Calculated properties

| Crystal | Symmetry | System | Method | Remark | Energy of substitution [eV] |
|---|---|---|---|---|---|
| rhombohedral Ba$_2$CuO$_2$Cl | R$\bar{3}$m | point defect $\mathrm{Cd_{Cu}}$, 1 out of 4 | MACE-MPA-0 (machine-learned potential) | - | 1.16 |
| CdZn5O6 | P3m1 | P substituting for O (site 4 of 6), 1 in 18 | PBE | doubtful | 4.34 |
| orthorhombic NbW$_2$MoSe$_8$ | Pmm2 | point defect $\mathrm{Cl_{Se}}$ (site 1 of 4), 1 out of 16 | PBE+D3(BJ) | - | 0.31 |
| orthorhombic WMo$_3$Se$_8$ | Pmm2 | point defect $\mathrm{Bi_{Mo}}$ (site 2 of 3), 1 out of 6 | PET-OMat-S+D3(BJ) (machine-learned potential) | - | 4.85 |
| In$_6$TeSe$_3$S$_2$ | - | point defect $\mathrm{P_{S}}$ in a sheet, 1 out of 6 | PBEsol | - | 1.93 |
| germanium monophosphide | - | point defect $\mathrm{Si_{P}}$ (site 1 of 3) in a sheet, 1 out of 18 | r²SCAN+D3(BJ) | doubtful: it includes the strain energy of another functional's geometry | 1.58 |
| R8 germanium | - | point defect $\mathrm{Ga_{Ge}}$ (site 2 of 2), 1 out of 32 | PET-OMat-S (machine-learned potential) | - | 0.18 |
| triclinic Ge$_2$BiSb$_3$Te$_8$ | P1 | point defect $\mathrm{Li_{Ge}}$ (site 2 of 2), 1 out of 4 | r2SCAN | doubtful: it includes the strain energy of another functional's geometry | -1.77 |
| novgorodovaite (CaCH$_2$O$_3$Cl) | - | point defect $\mathrm{Sc_{Ca}}$, 1 out of 4 | PBEsol | - | 0.86 |
| half-Heusler LiInSn | F$\bar{4}$3m | point defect $\mathrm{Pb_{In}}$, 1 out of 8 | PW91 | doubtful: it includes the strain energy of another functional's geometry | 0.60 |
| Ga3AsSb2 | P3m1 | Cd substituting for Ga (next to 1 As and 3 Sb), 1 in 12 | PBE | - | 0.73 |
| rhombohedral zinc tin trioxide | R3c | point defect $\mathrm{Sb_{Zn}}$, 1 out of 8 | PBEsol | doubtful: it includes the strain energy of another functional's geometry | 2.61 |
| rhombohedral Zr$_4$C$_3$N | R$\bar{3}$m | point defect $\mathrm{P_{C}}$ (site 2 of 2), 1 out of 12 | PBEsol | - | 0.39 |
| trigonal SnSi$_3$Ge$_4$ | P3m1 | point defect $\mathrm{P_{Ge}}$ (site 3 of 4), 1 out of 16 | SevenNet-l3i5 (machine-learned potential) | - | 0.12 |
| LiAuS | Fddd | Cd substituting for Li, 1 in 8 | PBE+D3 | doubtful: it includes the strain energy of another functional's geometry | 2.42 |
| orthorhombic W$_3$GeSi$_5$ | Fmm2 | point defect $\mathrm{Zr_{W}}$ (next to 1 Ge and 9 Si), 1 out of 9 | PBE | doubtful: it includes the strain energy of another functional's geometry | -0.07 |
| Zn4S3Se | P3m1 | P substituting for S (site 1 of 3), 1 in 12 | LDA | - | 2.35 |
| monoclinic SiGe | P2/m | point defect $\mathrm{Bi_{Ge}}$ (next to 1 Ge and 3 Si), 1 out of 12 | PBE | - | 1.46 |
| hexagonal TaWS$_2$Se$_2$ | P$\bar{6}$m2 | point defect $\mathrm{Nb_{Ta}}$, 1 out of 4 | rev-vdW-DF2 | doubtful: it includes the strain energy of another functional's geometry | -0.06 |
| Hf2NbTi5Si8 | Pmm2 | Y substituting for Hf (site 1 of 2), 1 in 4 | PBEsol | - | 0.13 |
| orthorhombic Au$_3$TaS$_2$Te$_2$ | Cmm2 | point defect $\mathrm{Nb_{Ta}}$, ε$_{biaxial}$ = -0.8%, strain plane (010) in the ordered-cell basis, doping level 1/4 | r2SCAN | doubtful: it includes the strain energy of another functional's geometry | -0.24 |
| corundum V2O3 | R-3c | F substituting for O, 1 in 24 | PBEsol | - | 0.86 |
| tetragonal GeTiO$_4$ | P$\bar{4}$2$_1$m | point defect $\mathrm{Sc_{Ti}}$, 1 out of 4 | PBE | - | 1.09 |
| cubic In$_4$N$_3$P | P$\bar{4}$3m | point defect $\mathrm{S_{P}}$, 1 out of 4 | LAK | doubtful: it includes the strain energy of another functional's geometry | -1.35 |
| orthorhombic TaTi$_3$Si$_4$ | Pmmm | point defect $\mathrm{Nb_{Ti}}$ (site 1 of 3), 1 out of 12 | r2SCAN | doubtful: it includes the strain energy of another functional's geometry | 0.53 |
| GaAlN2 | P3m1 | Ge substituting for Al (site 2 of 3), 1 in 12 | r2SCAN | - | 4.96 |
| ScGaO3 | Cm | Cd substituting for Sc (6-fold site), 1 in 6 | r²SCAN+D3(BJ)-ATM | doubtful: it includes the strain energy of another functional's geometry | 7.95 |
| tetragonal Si$_5$C | I$\bar{4}$m2 | point defect $\mathrm{As_{C}}$, 1 out of 5 | PBEsol | - | -1.89 |
| rhombohedral lithium hydride | R$\bar{3}$m | point defect $\mathrm{Mn_{Li}}$, 1-in-16 doping, with -2.4% equibiaxial strain parallel to (111) | PBE | doubtful: it includes the strain energy of another functional's geometry | 1.78 |
| hexagonal ZrWN$_2$ | P$\bar{6}$m2 | point defect $\mathrm{B_{N}}$ (next to 3 W and 2 Zr), 1 out of 16 | RPBE | doubtful: it includes the strain energy of another functional's geometry | 0.37 |
| Sr2Ca2SiGe | Pmn21 | Sc substituting for Ca (next to 1 Ge and 3 Si), 1 in 8 | SevenNet-0 (machine-learned potential) | - | -0.08 |
| YSc5In2N8 | R3m | Si substituting for N (site 7 of 8), 1 in 24 | r²SCAN+D3(BJ)-ATM | doubtful: it includes the strain energy of another functional's geometry | 5.93 |